First-principles data

Within r²SCAN+rVV10, a top Ga atom (originally bonded to 6 F) carrying 1 Me2amd (the surface has 1 F fewer; Me2amd = N,N'-dimethylacetamidinate) on six-coordinated surface site of GaF3(01-12) (simulation cell with a 2.01 nm² cross-section parallel to the surface) is found to have a Bader charge of the Ga atom of 2.14 e, a total Bader charge of the ligands of -0.37 e, an outward displacement of the Ga atom of -0.06 Å, a length of the Ga atom's shortest bond to the surface of 1.88 Å and a number of the Ga atom's remaining bonds to the surface of 5.